Computed values

Crystal & Symmetry & Case & Functional & Result \\
\hline
HfZrO4 & Pc & Si-O pair (Si_Hf–O_i), polar o-phase, alternating Hf/Zr (001) layers, q = -2, 3-coordinate O site, defect point group C1 & r²SCAN & mean separation of the defect's silicon atom from 4 neighbouring oxygen atoms 1.679 Å; net spin magnetic moment 0 μ_B \\
hexagonal La2O3 & P-3m1 & Ge on La's site next to Si on La's site, charge 0, C1 but nearly Cs symmetry & PBEsol at r2SCAN's lattice & mean separation of the defect's silicon atom from 4 neighbouring oxygen atoms 1.668 Å \\
baddeleyite (ZrO2) & - & Ge-Si pair (Ge_Zr–Si_Zr), q = +1, point group C1 & r²SCAN & mean separation of the defect's silicon atom from 4 neighbouring oxygen atoms 1.658 Å; net spin magnetic moment 1 μ_B \\